HSE06//r2SCAN+rVV10 predicts that a rearranged configuration of clean monoclinic HfO2(001) after HBr adsorption at 8.5 molecules/nm² (1.05 nm² surface cell) (remark: a rebuilt layer, which a real surface needn't reach) has a highest occupied level of the slab's upper half (relative to vacuum) of -8.05 eV and a lowest unoccupied level of the slab's upper half (relative to vacuum) of -3.56 eV.